Simulation summary

Compound	Space group	Case	Method	Strain normal to the (001) plane [%]
In2PAs	P-4m2	+1% biaxial strain in the (001) plane	GGA-PBEsol	-1.115
tetragonal perovskite SrRuO3	I4/mcm	-3% biaxial strain in the (001) plane	r²SCAN	2.737
Zr2TiMoN4	I-4m2	-1% biaxial strain in the (001) plane	r²SCAN	0.431
Ba2TiNbO6	P4/mmm	+1% biaxial strain in the (001) plane	GGA-PBE	-0.625